Calculated properties

Au1 Fe1 V1 in I4mm, #107
functional: DFT-r2SCAN
remark: metallic, and in good metals electrons carry most of the heat
K/μ: 2.13
longitudinal elastic wave velocity (v_l): 4.56 km s⁻¹
transverse sound velocity: 2.45 km s⁻¹
mean sound speed: 2.74 km s⁻¹
θ_Debye: 333 K
glass limit of κ_lat: 0.88 W m-1 K-1

Ca3 La1 in R3̄m, #166
functional: DFT-r2SCAN
ρ × λ (worst axis): 45.1 ×10⁻¹⁶ Ω m²

Eu2 O1 Sb2 Sr2 in I4/mmm, #139
functional: r2SCAN+rVV10
magnetic moment: 2.00 Bohr magnetons per atom

Au1 Br3 Cs4 in Cmmm, #65
functional: r2SCAN+rVV10
energy separation between the two highest valence bands: 0.86 eV